When tetragonal K2NiO2 (No. 139) is calculated with r²SCAN (remark: without LO-TO splitting), the highest Γ-point phonon frequency is 837 cm^-1. We ran GGA-PBEsol on orthorhombic Ga3PSb2 (No. 44) (-3.6% biaxial strain in (010), no Poisson relaxation) (remark: without LO-TO splitting) and found that its highest Γ-point phonon frequency is 377 cm^-1. We ran MACE-MPA-0 (machine-learned potential) on trigonal ordered Hf0.5Zr0.5N (No. 164) (remark: without LO-TO splitting) and found that its highest Γ-point phonon frequency is 603 cm^-1. When hexagonal ordered Hg0.5Zn0.5S (No. 186) is calculated with MACE-MPA-0+D3(BJ) (machine-learned potential) (remark: without LO-TO splitting), the highest Γ-point phonon frequency is 328 cm^-1.